Formula & Case & Functional & Remark & Result \\
\hline
decomposition of adsorbed CH3N(C)CH to adsorbed CH3NC and adsorbed CH on the Co(0001) surface & - & r2SCAN+rVV10//rev-vdW-DF2 & not checked against measurements & reaction energy E_rxn, non-interacting separate adsorbates -0.38 eV \\
Cu(111) with 4.6×10¹⁴ F/cm² on its terrace & etch step *CuF + *F → CuF2(g) (the Cu is an adatom, and takes F from the terrace), lateral cell area of 0.88 nm² & RPBE//r2SCAN+rVV10 & not checked against measurements & energy of reaction to the adsorbed products, desorption energy not included -0.56 eV \\